First-principles data

## gaseous Rh(acac)(cod), name: (acetylacetonato)(1,5-cyclooctadiene)rhodium
G0W0@ωB97X-D3(BJ)//ωB97X-D3(BJ) results
remark: not checked against measurements
negative of the energy of occupied level 19 relative to vacuum, counted from the highest, degenerate levels grouped: 14.1 eV
negative of the energy of occupied level 20 relative to vacuum, counted from the highest, degenerate levels grouped: 14.3 eV
negative of the energy of occupied level 21 relative to vacuum, counted from the highest, degenerate levels grouped: 14.7 eV
negative of the energy of occupied level 22 relative to vacuum, counted from the highest, degenerate levels grouped: 15.0 eV
negative of the energy of occupied level 23 relative to vacuum, counted from the highest, degenerate levels grouped: 15.4 eV
negative of the energy of occupied level 24 relative to vacuum, counted from the highest, degenerate levels grouped: 15.8 eV

## pristine Ge(001)(2×1), band of the antisymmetric Ge-H stretch of GeH3 bonded to Ge (2 modes per cell) at the reacting site after the step GeH4(g) → GeH3* + H* (at the two atoms of one dimer (bare Ge and bare Ge)), 2.6 nm² cell
rev-vdW-DF2 results
remark: the product may have lower forms
d$_{avg}$ of the bonds involved in the stretching mode: 1.543 angstrom

## oxidation of the Ga–As bond in the GaAs cluster model Ga(OH)$_2$(H$_2$O)-AsH$_2$ by H$_2$O$_2$ in aqueous solution, 3 further explicit waters, etchant at 1 mol/L, multistep oxidation
ωB97M-V/SMD//B3LYP-D4 results
remark: this method missed its lab check; includes the metal's uptake of water; the metal may hold too few waters
electronic energy of the first transition state relative to the separated reactants (Ga-O forms, Ga-O breaks and 3 H transfers): -1.6 kJ/mol
electronic energy change from separated reactants to the intermediate in which the metal has gained a ligand other than water and the bond is still intact: -62.9 kJ/mol

## the fourth intermediate in the aqueous oxidation of the Cd-Te bond of Cd(OH)(H2O)2-TeH (a cluster model of CdTe) by H2O2, 3 further explicit waters, etchant at 1 mol/L, multistep oxidation; at this point: with the bond whole and a new group other than water on the metal after the oxidant has split
B3LYP-D4/C-PCM results
Cd–Te distance to the leaving group: 2.907 angstrom

## clean rutile TiO$_2$ (110) surface, ordered monolayer of the thiol C12H10S (R-SH → RS* + H*, R = biphenyl-4-yl, H* on a surface anion), 5.23 molecules per nm², 2 per cell
optB88-vdW on rev-vdW-DF2 geometries results
remark: this kind of calculation missed its lab check; sensitive to the slab's thickness; such changes were mostly too negative; not every molecule is bonded to the surface; protons moved, so the layer isn't quite the equation's product; may be far off, as the layer closes the slab's gap
vacuum level shift ΔE$_{vac}$ on coating, excluding band bending: -0.89 eV

## (0001)-oriented α-Al$_2$O$_3$ with a hydroxylated surface, 15.3 bridge-bonded OH per nm², reaction O-H* + VO(OiPr)3 → O-VO(OiPr)2* + iPrOH (first ligand exchange), 1.37 nm² cell
HSE06-D3(BJ)//r2SCAN+rVV10 results
remark: r2SCAN+rVV10 missed its lab check on barriers
barrier height referenced to the adsorbed state: 1.16 eV
E$_{TS}$ relative to separated reactants: -0.48 eV
reverse barrier from the adsorbed products: 0.55 eV
effective energy barrier including the desorption step (largest climb from any state to any later state): 1.16 eV

## amorphous SiO$_2$ bearing 4.1 OH groups per square nanometer, C atom (in C11H24N3Zr; bonded to H, 2 C and Zr; one of 5 alike) of reacted ZrCp(NMe2)3 (turned into C11H24N3Zr (with H from the slab, on O)), coverage 0.69 per nm²
PBEsol ΔSCF on r2SCAN+rVV10 geometries results
remark: not checked against measurements; one small patch, and a learned potential made the glass; the surface is metastable, as it has a lower form; other products may be lower
ΔE$_B$(C 1s) relative to C(H, 2 C, Zr) in gaseous ZrCp(NMe2)3: -0.12 eV

## aluminum nitride, Be–Be defect pair (Be$_{Al}$–Be$_{Al}$), charge -1, spin 1/2, about Cs symmetry, nucleus: N with 1 Be at 1.84 Å and 3 Al at 1.86 Å, 2.75 Å from the atom with the most spin
HSE06 results
nitrogen-14 hyperfine interaction tensor eigenvalue closest to zero: 6.55 MHz
intermediate-magnitude principal value of the ¹⁴N hyperfine tensor: 6.62 MHz
largest-magnitude principal value of the ¹⁴N hyperfine tensor: 17.6 MHz
core-polarization contribution to the ¹⁴N isotropic hyperfine coupling constant: -3.42 MHz

## cubic trinickel silicide (space group Pm-3m), vanadium diffusing by the vacancy mechanism, on Ni's site, paired with a vacancy of Ni
optB86b-vdW on r2SCAN geometries results
remark: the same calculation in r2SCAN missed its lab check; an upper bound
activation energy of diffusion at a fixed vacancy concentration: 0.85 eV

## hexagonal niobium nitride (space group P-6m2), Na at the Nb position, rich limits set by the pure elements or spontaneous vacancies, ignoring other compounds
RPBE on r2SCAN geometries results
remark: not checked against measurements; a structure wasn't relaxed in its final electronic state
solution energy of Na under Nb-rich conditions, relative to bulk Na: 3.58 eV
solution energy of Na under N-rich conditions, relative to bulk Na: 1.67 eV

## an As vacancy near the interface of HfO2 on GaAs(110), 5.0 Å into the GaAs from interface 1, the upper (110) face of GaAs against HfO2, at a site bonded to 4 Ga
HISS results
remark: one site in one model; the defect moves or rebonds away from this site; the same calculation in HSE06 missed its lab check
effective Hubbard correlation energy U of the defect at charge -1: 0.27 eV
effective Hubbard correlation energy U of the defect at charge -2: -0.54 eV

## a single Mg adatom on Si(111), with one H on each top Si atom
rev-vdW-DF2 results
remark: the same calculation in r2SCAN+rVV10 missed its lab check on metal adatoms
E$_b$ of the adatom relative to the free atom (negative = bound): -0.142 eV

## hexagonal osmium (space group P6$_3$/mmc), interstitial C, most stable site, C next to 6 Os, C taken from diamond
r²SCAN results
remark: this method missed its lab check on heats of solution
energy of solution ΔE$_{sol}$ (ZPE not included): 3.18 eV

## m-hafnia, Sn–C defect pair (Sn$_{Hf}$–C$_{O}$), on the O site with 4 Hf neighbours at a mean 2.20 Å, net spin 1 μB at charge -1 and 0 μB at charge -2
HSE06 results
remark: one charge is never the lowest (negative U); the host also self-traps holes; from an extrapolated curve; such barriers missed their lab check, and real ones can be far lower
hole capture barrier E$_b$ (classical, CCD, initial charge state q = -2): 1.15 eV

## β-Si$_3$N$_4$(0001) with no adsorbed species, band of the N-C stretch of CH3 bonded to N (mixed with the C-C stretch of CH3 bonded to C; the lower in wavenumber of 2 such; one mode per cell) at the reacting site after the step Hf(NEtMe)4 → Hf(NEtMe)3* + NEtMe*, 1.5 nm² cell
rev-vdW-DF2 results
remark: such values missed their lab check in r2SCAN+rVV10; the product may have lower forms
vibrational frequency in the harmonic approximation: 968 cm⁻¹

## ferroelectric o-phase (Pca21) ZrO$_2$ (001) layer between two grounded B-terminated TiB$_2$ (0001) contacts, 8 cation planes thick, AlB2-type TiB2 strained to fit the film, abrupt single-domain model, polarization counted from cubic fluorite
HSE06 band edges on the r2SCAN+rVV10 line-up results
remark: this method missed its lab check
n-type SBH (polarization away from the interface): 1.97 eV
n-type Schottky barrier with polarisation pointing towards the interface: 2.64 eV
hole barrier height for polarization directed away from the interface: 3.62 eV
hole barrier height for polarization directed toward the interface: 2.95 eV

## step H$_2$O* → OH* + H* on TMM-precovered Ru(10-15) (2.2 TMM/nm²), 1.35 nm² cell, tmm: trimethylenemethane
rev-vdW-DF2 results
remark: this method missed its lab check on clean surfaces' barriers; the layer has a lower arrangement that the search missed; counts from the reactant's rearranged layer; the search may have missed a lower arrangement of the layer; any barrier to entering the layer is left out
E$_{TS}$ relative to the gas-phase reactant: 0.05 eV

## zircon (ZrSiO$_4$), Ca at the Si position
r²SCAN results
remark: this charge state isn't settled
shortest Ca–O bond length, q = +1: 2.07 angstrom
magnitude of the Ca displacement from its lattice site for defect charge +1: 1.36 angstrom
shortest Ca–O bond length, q = -1: 2.03 angstrom
magnitude of the Ca displacement from its lattice site for defect charge -1: 0.70 angstrom
shortest Ca–O bond length, q = -2: 2.04 angstrom
magnitude of the Ca displacement from its lattice site for defect charge -2: 0.73 angstrom

## HfSiO4 (space group I41/amd), F on O's site next to interstitial H, charge +1, spin 1/2, about C1 symmetry, nucleus: O with 1 Si at 1.64 Å, 1 H at 1.82 Å and 2 Hf at 2.14 to 2.29 Å, 1.82 Å from the atom with the most spin
PBEsol on HSE06 geometries results
remark: this charge is never the stable one
¹⁷O isotropic hyperfine coupling constant: -49.4 MHz
anisotropic ¹⁷O hyperfine coupling constant b (A∥ = a + 2b): -20.0 MHz
¹⁷O NQCC: -2.10 MHz
net spin within the atom's Voronoi cell: 0.120 electrons

## aqueous conversion of [VO(C2O4)(H2O)3] (distorted octahedral, doublet, ligand bound by 2 carboxyl O) to [VO(C2O4)(H2O)2] (square pyramidal, doublet, ligand bound by 2 carboxyl O), balanced by liquid water; ligand, in any protonation state: oxalate
LC-ωPBE-D3(BJ)/SMD//B3LYP-D4 with no outer waters results
remark: not checked against measurements
standard-state Gibbs free energy change (25 °C): -2.1 kJ/mol

## beta-gallium(III) oxide (space group C2/m), Ge–Be defect pair (Ge$_{Ga}$–Be$_{Ga}$), charge +1, spin 1/2, on the Ga site with 4 O at a mean 1.84 Å and the Ga site with 4 O at a mean 1.84 Å, about C1 symmetry, nucleus: Be with 4 O at 1.60 to 1.90 Å, part of the defect, 1.9 Å from the atom with the most spin
PBEsol on HSE06 geometries results
⁹Be Fermi contact parameter: 2.33 MHz
axial component b of the beryllium-9 hyperfine tensor (A∥ = A$_{iso}$ + 2b): -0.74 MHz
⁹Be quadrupole coupling constant: 0.92 MHz
net spin within the atom's Voronoi cell: -0.006 electrons

## amorphous InGaZnO$_4$ slab bearing 6.9 OH per square nanometer of surface, band of the skeletal bend at OH bonded to Ga and In (mixed with the skeletal bend at C bonded to three C and N; In-O stretch of OH bonded to Ga and In; one mode per cell) at the reacting site before the step O-SiH2(NHtBu)* + H2O → O-SiH2(OH)* + tBuNH2 (earlier: SiH2(NHtBu)2 binds at O-H and loses NHtBu as tBuNH2), 1.2 nm² cell
rev-vdW-DF2 results
remark: such values missed their lab check in r2SCAN+rVV10; one small patch, and a learned potential made the glass; less sure, as it couples to atoms that were held
vibrational frequency in the harmonic approximation: 354 cm⁻¹

## SiH$_3$SiHSiH$_3$ on Si-terminated NbSi$_2$(10-12) with a preadsorbed CH$_3$ density of 7.8 × 10¹⁴ cm⁻², 1.53 nm² cell
rev-vdW-DF2 results
remark: the surface itself rearranges; the layer rearranges into a higher form than its reference, and a lower one may exist; an adsorbed state may be short-lived; may include a further rebuilding of the surface
net QTAIM charge on the adsorbate: -0.43 e
adsorption-induced work function change: 0.44 eV
wavenumber of the stiffest harmonic adsorbate mode: 2138 cm⁻¹

## SiH$_4$* → SiH$_3$* + H* on the Si-terminated MnP-type RhSi(011) surface (b < a < c setting) with 15.2 Si nm⁻² preadsorbed, 1.58 nm² cell
RPBE//rev-vdW-DF2 results
remark: the reactant is unbound in this method, so this means little
activation barrier relative to the adsorbed reactant: 0.81 eV

## 3C-silicon carbide (space group F-43m), B at the C position, net spin 1 μB at charge 0 and 0 μB at charge -1
HISS results
remark: this method missed its lab check
(0/−) thermodynamic transition level above the valence band edge: 0.90 eV
(0/−) thermodynamic transition level below the conduction band edge: 1.85 eV
measured: SiC (3C, F-43m): defect level above the valence band = 0.3 eV (for B, acceptor, shallow boron level), defect level above the valence band = 735 meV (for B, acceptor, cubic site, photoluminescence)

## amorphous Ga-Zn-O with Ga:Zn = 1:5, O atom (neighbours Ga at 1.83 Å (which has 3 O), Zn at 1.95 Å (4 O), Zn at 1.99 Å (4 O); 2.48 Å from the defect) at an O vacancy holding one H (charge 0; as H on metal; the missing O was bonded to 1 Ga and 2 Zn; nearest metals Zn at 1.8 Å, Zn at 2.1 Å, Zn at 2.7 Å, Ga at 2.7 Å and Zn at 2.8 Å)
HSE06 on r2SCAN geometries results
remark: not checked against measurements; a learned potential made the glass; this form is never the stable one in HSE06
¹⁷O Fermi contact term: -83.0 MHz
¹⁷O hyperfine tensor eigenvalue closest to zero: -60.0 MHz
intermediate-magnitude ¹⁷O A-tensor principal component: -60.0 MHz
oxygen-17 principal hyperfine parameter A of largest magnitude: -128 MHz

## N vacancy close to the GaN(0001)/Al$_2$SiO$_5$ interface, 1.5 Å into the GaN from interface 1, the Ga face, (0001), of GaN against Al2SiO5, at a site bonded to 4 Ga
HSE06 results
remark: one site in one model; the defect moves or rebonds away from this site
spin-only total magnetic moment of the supercell, charge state +1: 0.00 μB
R$_{min}$(Ga-Ga) across the vacancy (charge +1): 3.17 angstrom

## non-crystalline In–Ga–Zn oxide with [In]:[Ga]:[Zn] = 5:1:6, Zn atom (bonded to 5 O; 3.44 Å from the defect) at an O vacancy holding two H (charge 0; as two H on metals; the missing O was bonded to 4 Zn; nearest metals Zn at 1.9 Å, Zn at 1.9 Å, Zn at 1.9 Å, Zn at 2.2 Å and Ga at 3.5 Å)
LAK on r2SCAN geometries results
remark: such values missed their lab check; a learned potential made the glass
nuclear quadrupole coupling constant C_Q of ⁶⁷Zn: -7.1 MHz

## one Ta adatom on free-standing monolayer 1H-MoS$_2$ with three vacant S columns around one ring
r2SCAN+rVV10 results
remark: this method missed its lab check; at its deepest site the atom has taken the place of one Mo, which it pushed off
binding energy at the most stable site, relative to the free atom (positive = bound): 8.22 eV
lowest-energy-site energy with respect to bulk tantalum: 0.09 eV
energy of the most strongly bound site measured from the adatom state on the pristine sheet: -5.10 eV

## hexagonal lanthana (space group P-3m1), migration of the Br interstitial, path: the lowest for long-range travel within one plane, charge +1
HSE06 results
remark: not checked against measurements
migration barrier E$_m$: 2.70 eV
activation volume for migration (positive when the barrier increases with pressure): -4.7 Å3
dE_m/dε for in-plane biaxial strain, (001) plane (ε > 0 in tension): 52 meV/%
smallest signed change in migration barrier per unit tensile strain over all orientations, uniaxial stress along [100]: -83 meV/%
highest change in migration barrier per unit tensile strain over all orientations, uniaxial stress along [100]: 105 meV/%

## non-crystalline In–Ga–Zn oxide with [In]:[Ga]:[Zn] = 2:1:1, O atom (bonded to 1 In and 2 Ga; 2.86 Å from the defect) at an O vacancy holding one H (charge +1; as H on metal; the missing O was bonded to 3 In and 1 Zn; nearest metals In at 2.0 Å, Zn at 2.0 Å, In at 2.3 Å, In at 2.4 Å and Ga at 3.2 Å)
HSE06 on r2SCAN geometries results
remark: such values missed their lab check; a learned potential made the glass
nuclear quadrupole coupling constant C_Q of ¹⁷O: 5.63 MHz

## ligand-exchange pathway from TiBr$_4$ + Ga(CH$_3$)$_3$ to Ti(CH$_3$)Br$_3$ + Ga(CH$_3$)$_2$Br in the gas phase
ωB97X-D3(BJ) results
length of the newly formed Ti–C bond in the first product: 2.01 angstrom
Mayer bond order of the new Ti-C bond in the first product: 1.23
charge on Ti in the first product from Hirshfeld population analysis: 0.37 e
length of the new gallium–bromine bond in the second reaction product: 2.31 angstrom
Mayer bond order (MBO) of the newly formed Ga–Br bond in the second product: 1.02
charge on the gallium centre in the second product by Hirshfeld partitioning: 0.50 e